According to CCSD(T)//ωB97X-D3(BJ), the SOCl + Cl⁺ + 2e⁻ channel in the electron ionization of gas-phase SOCl2 (remark: not checked against measurements) has a minimum energy thermochemically required for the reaction at 0 K of 15.04 eV.

According to ωB97M-V/SMD//B3LYP-D4, the conversion of HF and Si(OH)(SiH3)3 to SiF(SiH3)3 and H2O in an aqueous medium (non-ionized species at 1 mol·L⁻¹ in pure water, solvent not modeled explicitly) (remark: checked against only a few measurements; the continuum hydrates HF too weakly) has a ΔrG(25 °C) of -31.5 kJ/mol and an electronic energy difference ΔEel (products minus reactants) of -39.8 kJ/mol.

At the CCSD(T)//ωB97X-D3(BJ) level, the dissociation of an isolated GeH2Cl2 molecule into GeHCl2 and H⁻ upon capture of a free electron (remark: not checked against measurements) shows a minimum energy thermochemically required for the reaction at 0 K of 2.76 eV.

According to TASK on r²SCAN geometries, the I1-type BSF on (0001) in cadmium(II) sulfide (No. 186) (repeat distance 51 Å) (remark: not checked against measurements) has a theoretical reference band gap, defect-free bulk of 2.770 eV.

At the DD-RSH-CAM level, Cl on Te's site in rhombohedral Bi2Te3 (R-3m) (on the 3a site with 6 Bi neighbours at a mean 3.27 Å) (remark: this method missed its lab check) shows a highest stable charge state of 1 e and a minimum stable charge q_min of 0.00 e.

At the DD-PBE0 on r²SCAN+rVV10 geometries level, rutile TiO2 with 1 Mg for Ti and 1 O vacancy in 8 formula units (lowest arrangement found, (101) film clamped to the lattice of IrO2, space group P1) (remark: not checked against measurements; for one orientation of the dopants) shows a theoretical energy band gap of 3.64 eV.

According to RPBE//rev-vdW-DF2, the reaction H2* → 2 H* on Ru(0001) precovered with 1.3 (Cp) per nm² (1.59 nm² cell) has an intrinsic activation energy of the surface step, from the adsorbed reactant of 0.01 eV, an ETS − E(separately adsorbed products) of 0.73 eV and an ETS − E(gas-phase reactant) of -0.20 eV.

According to r²SCAN, silicon dangling bond with two Si neighbors and one O neighbor, near the interface between Si(001) and HfSiO4 (depth 0.6 Å in the Si, lower (001) face against HfSiO4, interface 2) (remark: one site in one model; shallow levels aren't counted) has a charge state of lowest formation energy with EF at the silicon valence band edge of 1 e and a stable charge q with the Fermi energy at the bottom of the Si conduction band of 0.00 e.

At the HSE06-D3(BJ)//r²SCAN+rVV10 level, the reaction Zr* + 4 F* + 2 Hacac(g) → Zr vacancy + ZrF2(acac)2(g) + 2 HF(g) at a top Zr atom (originally bonded to already come out onto the surface, 6.4 Å from its site, and has 6 F) on fluorinated monoclinic ZrO2(-111), with 18.0 F per nm² (in a rebuilt form of the surface, 1.33 nm² cell) (remark: r2SCAN+rVV10 missed its lab check on which materials etch; the surface has many rebuilt forms, and lower ones may exist; the surface is metastable, as it has a lower form) shows a ΔE_rxn per atom removed (overall reaction) of 2.03 eV.

At the r²SCAN+rVV10 on rescaled r²SCAN geometries level, Cl at an interstitial site in gold dialuminide (No. 225) (minimum-energy configuration, Cl uptake from Cl2 gas) (remark: not checked against measurements) shows a solution energy without ZPE correction of 2.11 eV and a heat of solution with the ZPE correction calculated in r2SCAN of 2.12 eV.

According to LC-ωPBE-D3(BJ)/SMD//B3LYP-D4 with no outer waters, [Ru(H2O)6]^3+ + NO3^- <=> [Ru(NO3)(H2O)5]^2+ + H2O (aqueous) (ligand, in any protonation state: nitrate) (remark: the same calculation in ωB97M-V/SMD missed its lab check; the method's mean absolute error on like measurements is 8.8 log units) has a common logarithm of the equilibrium binding constant at 25 °C of 5.5.

According to HISS + transition-state theory with r²SCAN prefactors, oxygen vacancy in amorphous In–Ga–O (In:Ga = 3:1) (per-site values, averaged) (remark: a learned potential made the glass; not checked against measurements) has a log10 of the vacancy hop rate (s⁻¹), lowest-barrier hop, charge state +2, 100 °C of 5.8, a log10 of the vacancy hop rate (s⁻¹), lowest-barrier hop, charge state +2, 250 °C of 7.8 and a log10 of the vacancy hop rate (s⁻¹), lowest-barrier hop, charge state +2, 400 °C of 9.0.